Computed values

1. Ac2ZnSnO6 (P21/c): r²SCAN energy above the convex hull 0.0 meV/atom, cohesive energy (E_coh) 5.65 eV/atom, calculated density 8.91 g/cc, formation energy with SOC -2.766 eV/atom
2. CaCoIr (No. 74): r²SCAN average QTAIM atomic volume of Ca 12.3 Å³, average QTAIM atomic volume of Co 15.0 Å³, average QTAIM atomic volume of Ir 23.4 Å³
3. Hf₂O₁₃Pb₄Sb₂ (No. 44): r2SCAN + SOC valence-band spin splitting Δ_v 5 meV, VB spin-splitting coefficient α 0.16 eV Å, conduction-band spin splitting 0.00 meV
4. Ba₂MoO₆Sr (No. 12): r²SCAN incompressibility 112 GPa